Fe2Ba3O6 in P2_1/c by r²SCAN+U → net magnetic moment 0.0 μB per atom